{"compound": "interstitial sulfur atom inside an isolated WS2 monolayer (2H polytype) with both in-plane lattice constants expanded by 4%", "method": "rev-vdW-DF2", "remark": "the same atoms are lower as another defect; not checked against measurements", "ΔHf for q = 0 with α-S as the reservoir [eV]": 4.41, "energy of formation when neutral, tungsten-rich environment [eV]": 5.58, "energy of formation when neutral, sulfur-rich environment [eV]": 4.41}
{"compound": "free-standing 2H-WSe2 monolayer with an Si interstitial inside the layer", "method": "DFT-HSE06", "remark": "the same atoms are lower as another defect; not checked against measurements", "formation energy when neutral (from diamond-structure Si) [eV]": 3.75}
{"compound": "Cr adatom on free-standing monolayer 2H-MoS2", "method": "r2SCAN+rVV10", "remark": "not checked against measurements", "neutral-state formation energy with body-centred cubic chromium as the reference phase [eV]": 2.36}
{"compound": "Al substituting for Te in free-standing monolayer 2H-MoTe2", "method": "DFT-HSE06", "remark": "not checked against measurements", "formation energy when neutral (from fcc Al and solid Te) [eV]": 2.24}